First-principles data

- gaseous Sc(NMe2)3⁺, doublet, cation of: tris(dimethylamido)scandium: ωB97X-D3(BJ) shortest center-to-ligand Sc-N distance 1.928 Å, longest Sc–N distance from the central atom to a ligand 2.258 Å, minimum bond angle θ(N–Sc–N) 108 degrees, largest ∠N–Sc–N 121 degrees
- SiH₃N(CH₃)₂(a) → SiH₂N(CH₃)₂(a) + H(a) on Si-terminated Mo₃Si(110) predosed to a coverage of 8.9 Cl atoms/nm², 1.35 nm² surface supercell: rev-vdW-DF2 (remark: the layer rearranges into a higher form than its reference, and a lower one may exist) Si–H distance in the transition state, breaking bond 2.44 Å, imaginary frequency of the transition state (magnitude, rigid slab) 516 cm^-1, net Bader charge of the adsorbate at the transition state -0.23 e, zero-point energy contribution to the forward activation barrier -0.04 eV
- Hf–O bond cleavage of the Hf(OH)₃–OAl(OH)₂(H₂O) cluster (a doped/mixed HfO₂ model) by HF₂⁻ in water, pathway with the entering group first bound to the metal, at 1 M etchant with 3 more explicit waters: r²SCAN-D4/SMD//B3LYP-D4 (remark: this method missed its lab check; the change with temperature is unreliable; the metal has fewer neighbors than in many solids, so may react far more easily than its film; the metal may hold too few waters; ωB97M-V's barriers on metals are below measured ones; forms with a further bridge, which can be much lower, were left out) log10 of the Eyring rate constant per bond (s⁻¹) at 80 °C and 1 M etchant 7.0
- HZO (HfZrO₄) [#7], F_O-La_Zr pair, polar orthorhombic phase, Hf and Zr in alternate (001) planes, charge +1, spin 1/2, on the O site with 2 Hf and 1 Zr at a mean 2.11 Å, about C1 symmetry, nucleus: La with 7 O at 2.29 to 2.94 Å and 1 F at 2.47 Å, part of the defect, 2.32 Å from the atom with the most spin: HSE06 hybrid DFT (remark: a lower, rearranged state exists; the isotropic part lacks core polarization) isotropic part of the ¹³⁹La hyperfine tensor 109 MHz, anisotropic HF constant b of ¹³⁹La (defined by A∥ = a + 2b) 48.5 MHz
- bare Pnma-NiSi(010) (shortest cell edge along b), intact adsorbed CoCp2, surface coverage 0.89 nm⁻²: r²SCAN on r²SCAN+rVV10 geometries (remark: the thin slab distorts; the surface is metastable, as it has a lower form; partly dissociated, with a bond stretched by over 18%; a bond of the surface opens) electron work function (EWF) with adsorbate 3.83 eV
- BAs:Te (F-43m, [Te] = 2.3×10²¹ cm⁻³, 6.25% of the As sublattice), periodic neutral impurities, r2SCAN lattice of the undoped host, spin-orbit coupling neglected: LAK on r²SCAN geometries (remark: not checked against measurements) electron Fermi energy (EF − Ec) with the donors replaced by host atoms and their electrons compensated by jellium 0.437 eV
- NO on the (100) surface of rhodium: optB88-vdW//rev-vdW-DF2 (remark: the same calculation in rev-vdW-DF2 missed its lab check) adsorption energy E_ads (negative = bound) -2.69 eV, formation energy relative to NH₃(g), H₂O(g) and H₂(g) 1.41 eV
- m-hafnium oxide, W_Hf-Hᵢ pair, total magnetization (μB): 1 for q = 0, 2 for q = -1: r2SCAN meta-GGA (remark: such energies were too low in their lab check) vertical photoionization energy for electron emission from charge state -1 1.90 eV
- an N vacancy with added 2 H near the interface of Si3N4 on Si(001), 0.3 Å into the amorphous Si3N4 from interface 1: HSE06 hybrid DFT (remark: one site in one model; a metastable level; the passivant doesn't stay bonded at the defect; a nearby site is lower; a lower state of another sort isn't counted; includes a wider rearrangement of the stack; this method missed its lab check) Et − Ev (0/-1), Si 0.12 eV
- dissociation of adsorbed Si₂H₆ to adsorbed SiH₃SiH₂ and H on Ru(0001) with 2.5 preadsorbed acetylacetonate ligands per nm², 1.59 nm² cell, acac: acetylacetonate: rev-vdW-DF2 Si–H distance in the transition state, breaking bond 2.13 Å, imaginary frequency of the transition state (magnitude, rigid slab) 351 cm^-1, net Bader charge of the adsorbate at the transition state 0.41 e, zero-point energy contribution to the forward activation barrier -0.05 eV
- aluminum (Al) [#225], randomly distributed substitutional Ar on Al sites, concentration of 2.9 per 100 host sites, no thermal vibrations, isotropic average: r²SCAN + Kubo-Greenwood on PBEsol geometries (remark: many defects may have changed form on relaxing) residual resistivity ρ0 11.0 μΩ·cm, specific residual resistivity of the defects ρ0/c 3.8 μΩ cm per % of sites
- gas-phase oxidative-addition pathway from PtCl₂(CO) + PH₃ to PtH(PH₂)Cl₂(CO): r²SCAN-D4//ωB97X-D3(BJ) (remark: the same calculation in ωB97M-V missed its lab check on activation energies) enthalpy barrier at 298 K with respect to the free reactants on the singlet potential energy surface -82.0 kJ mol⁻¹
- clean (110) surface of molybdenum, band of the C-H stretch of CH bonded to two C and Ru (5 modes per cell) at the reacting site after the step RuCp2 → Ru(C5H5)* + C5H5*, 1.1 nm² supercell: rev-vdW-DF2 (remark: such values missed their lab check in r2SCAN+rVV10; the product may have lower forms) intensity-weighted ⟨ν̃_harm⟩ 3153 cm^-1
- otherwise adsorbate-free GaN(101̄0) surface, reaction NH3(g) + CH3* → NH2* + CH4(g) (exchange with a surface group; the molecule's H atom bonds to the surface group's C atom, and the rest of the molecule stays on the surface) at a surface In atom next to N, N-H at a neighbouring site, 1.32 nm² periodic surface cell: transition-state theory on RPBE//r²SCAN+rVV10 (remark: not checked against measurements) log10(rate/s⁻¹) per free site from the gas at 1 Torr, 700 °C -1.9, log10(rate/s⁻¹) per free site from the gas at 1 Torr, 900 °C -1.3, log10(rate/s⁻¹) per free site from the gas at 1 Torr, 1100 °C -0.8, log k (base 10, s⁻¹) referenced to the adsorbed state, T = 700 °C 5.5, log k (base 10, s⁻¹) referenced to the adsorbed state, T = 900 °C 6.8, log k (base 10, s⁻¹) referenced to the adsorbed state, T = 1100 °C 7.7
- zinc selenide (ZnSe), point defect V_Se, most stable configuration of each charge state: HSE06 hybrid DFT (remark: not checked against measurements) lowest eigenvalue of the elastic dipole tensor in charge state 0 (positive for lattice expansion) -11.7 eV, P2 (q = 0), elastic dipole tensor eigenvalue with P1 ≤ P2 ≤ P3 (positive for expansion) -11.7 eV, largest principal value of the elastic dipole tensor in charge state 0 (positive for lattice expansion) -3.9 eV
- Zr on one Ti site 0.2 Å below the TiN(100) surface: rev-vdW-DF2 Zr height above the topmost atoms of the clean surface 0.00 Å, distance of Zr from the ideal lattice position 0.18 Å, Zr–N nearest-neighbour distance 2.12 Å, Zr–Ti nearest-neighbour distance 3.06 Å, Zr Bader charge 2.03 e, largest shift in a host atom's position 0.08 Å